- bare (111)-oriented rhodium surface, surface Rh atom (bonded to H and 9 Rh, and to Si of the adsorbate; 0.1 Å above the adsorbate-free surface's top heavy atom; one of 2 alike) beside reacted SiH2Cl2 (split into Cl2Si (on Rh) and 2 × H (on Rh)), adsorbed at a surface density of 1.01 × 10¹⁴ per cm²: r2SCAN on r2SCAN+rVV10 geometries (remark: other products may be lower) ground-state q$_{Bader}$(Rh) -0.37 e, Bader charge on core-ionised Rh, counting the hole's positive charge -0.41 e
- single Rh atom on freestanding 1H-TaS$_2$ monolayer with one S vacancy in the top S layer, deposited from above, final relaxed position: rev-vdW-DF2 Q$_B$(Rh) -0.57 e, Hirshfeld moment on Rh 0.00 μ_B, N↑ − N↓ 0 μ_B, shortest Rh-Ta distance 2.50 angstrom
- additional rhodium atom in the amorphous Hf$_{41}$Si$_{11}$N$_{48}$ matrix, initially placed in the largest voids and relaxed, averaged over sites: r2SCAN (remark: a learned potential made the glass) Rh Bader charge in the transition state for the lowest-barrier migration hop -1.09 e, atomic volume of Rh from Bader analysis, saddle point of the easiest hop 22.2 Å³, magnetic moment of Rh at the saddle point of the jump with the lowest migration barrier 0.0 μ_B, Rh nearest-neighbor distance in the transition state of the easiest hop 2.17 angstrom
- hexagonal ruthenium metal (space group P6$_3$/mmc, #194), rhodium on a ruthenium site at a coherent twin boundary (CTB) on (10$\bar{1}$2): r2SCAN Bader charge of Rh on the tighter site in the fault plane -0.25 e, d$_{NN}$(Rh), tighter site in the fault plane 2.544 angstrom, Bader charge on Rh in the bulk-like region far from the fault -0.23 e, nearest-neighbor distance of Rh far from the fault 2.65 angstrom, V$_{rel}$ (far from the fault) 0.1 Å³
- lone Rh atom on unsupported monolayer 1H-MoS$_2$ with one S vacancy on the upper face, under 2% in-plane biaxial tension, deposited from above, final relaxed position: r2SCAN+rVV10 Q$_B$(Rh) -0.12 e, Hirshfeld moment on Rh 0.80 μ_B, N↑ − N↓ 1 μ_B, shortest Rh-Mo distance 2.53 angstrom
- one Rh adatom on free-standing graphene containing a V3 triple vacancy, as adsorbed: r2SCAN+rVV10 Q$_B$(Rh) 0.63 e, Hirshfeld moment on Rh 0.30 μ_B, N↑ − N↓ 1 μ_B, shortest Rh-C distance 2.00 angstrom
- free-standing monolayer h-BN with a Stone-Wales defect and one adsorbed Rh atom, deposited from above, final relaxed position: r2SCAN+rVV10 (remark: the atom heals the defect) Q$_B$(Rh) 0.17 e, Hirshfeld moment on Rh 0.92 μ_B, N↑ − N↓ 1 μ_B, shortest Rh-N distance 2.18 angstrom, shortest Rh-B distance 2.19 angstrom
- Rh (single atom) / free-standing pristine 1L 1T-PtS$_2$, as adsorbed: r2SCAN+rVV10 Q$_B$(Rh) 0.35 e, Hirshfeld moment on Rh 0.81 μ_B, N↑ − N↓ 1 μ_B, shortest Rh-S distance 2.32 angstrom, shortest Rh-Pt distance 2.72 angstrom
- orthorhombic titanium disilicide (space group Fddd, #70), Rh at an interstitial site: r2SCAN net Bader charge of rhodium -2.43 e, μ(Rh) 0.0 μ_B, relaxation volume ΔV$_{rel}$ 25.6 Å³, minimum Rh-Si distance 2.19 angstrom, minimum Rh-Ti distance 2.61 angstrom
- additional rhodium atom in the amorphous Ti$_{38}$B$_{25}$N$_{37}$ matrix, initially placed in the largest voids and relaxed, averaged over sites: r2SCAN (remark: a learned potential made the glass) Rh Bader charge in the transition state for the lowest-barrier migration hop -0.43 e, atomic volume of Rh from Bader analysis, saddle point of the easiest hop 18.1 Å³, magnetic moment of Rh at the saddle point of the jump with the lowest migration barrier 0.0 μ_B, Rh nearest-neighbor distance in the transition state of the easiest hop 2.11 angstrom
- an extra Rh atom in amorphous Ni50Zr50, relaxed from the largest voids, mean over sites: r2SCAN (remark: a learned potential made the glass) net Bader charge on Rh in the relaxed resting position -1.46 e, V$_B$(Rh), relaxed site 21.2 Å³, magnetic moment of Rh at rest 0.0 μ_B, nearest-neighbor distance of Rh in the relaxed structure 2.55 angstrom
- additional rhodium atom in the amorphous TiSi matrix, initially placed in the largest voids and relaxed, averaged over sites: r2SCAN (remark: a learned potential made the glass) Rh Bader charge in the transition state for the lowest-barrier migration hop -1.43 e, atomic volume of Rh from Bader analysis, saddle point of the easiest hop 20.2 Å³, magnetic moment of Rh at the saddle point of the jump with the lowest migration barrier 0.0 μ_B, Rh nearest-neighbor distance in the transition state of the easiest hop 2.32 angstrom
- cubic copper (space group Fm$\bar{3}$m, #225), Cu-site Rh at the (111) ISF: r2SCAN Q$_{Bader}$(Rh), site nearest the fault plane -0.42 e, d$_{NN}$(Rh), site closest to fault plane 2.557 angstrom, Bader charge on Rh in the bulk-like region far from the fault -0.42 e, nearest-neighbor distance of Rh far from the fault 2.556 angstrom, V$_{rel}$ (far from the fault) 3.0 Å³
- an extra Rh atom in amorphous Ta4N, relaxed from the largest voids, mean over sites: r2SCAN (remark: a learned potential made the glass) net Bader charge on Rh in the relaxed resting position -1.56 e, V$_B$(Rh), relaxed site 19.6 Å³, magnetic moment of Rh at rest 0.0 μ_B, nearest-neighbor distance of Rh in the relaxed structure 2.47 angstrom
- one Rh atom on free-standing pristine monolayer 1H-MoTe2, where it lands: r2SCAN+rVV10 Q$_B$(Rh) -0.25 e, Hirshfeld moment on Rh 0.53 μ_B, N↑ − N↓ 1 μ_B, shortest Rh-Te distance 2.49 angstrom, shortest Rh-Mo distance 2.89 angstrom